According to r2SCAN + Landauer transport, the D023 Al3Zr(114) / 2.6 O atoms per nm² / D023 Al3Zr(114) junction (layers listed bottom to top, parallel close-packed rows, the two electrodes aligned) (remark: this method missed its lab check on sharp joins of pure metals; an idealized interface) has a specific resistance of 1.36 fΩ m², a mean electron reflection probability of 34.2 % and a Landauer conductance per area of 0.2507 ×10¹⁵ S/m².
At the r2SCAN+rVV10 level, the etch step F2(g) → F (on a further Si and a further Si) + F (on the site's own Si), with the surface's Si-Si parted (the first reaction of F2 near the Si-Si back bond of (*Ge)(*Si)SiF2; once the site has reacted with 1 F2; Ge in place of one of the site's Si neighbours) on fluorine-passivated Si(100)-2×1 surface with one fluorine atom on each dimer atom (periodic slab with a lateral area of 1.18 nm²) (remark: not checked against measurements) shows an adsorption energy before reaction (negative if bound) of -0.19 eV and a reaction energy (from the separated reactants to the product) of -6.11 eV.
At the ωB97M-V//ωB97X-D3(BJ) level, the gas-phase dissociation ZnMe(OEt)⁻ → ZnMe + OEt⁻ (remark: not checked against measurements; the ion is at best metastable) shows a dissociation energy at 0 K of 1.95 eV.
According to one-shot HSE06 on r2SCAN+rVV10 orbitals and geometries, a free-standing (101) slab of polar orthorhombic (Pca21) ZrO₂ with 8 cation layers (c as the polar axis, uptake of 2 H₂O per surface plus transfer of 1 H⁺ from the positive to the negative surface, cell area 37 Å²) (remark: not checked against measurements; sensitive to the arrangement of H) has a change in ionisation energy from the bare film (from the bulk band edge, mean of both faces) of -0.61 eV.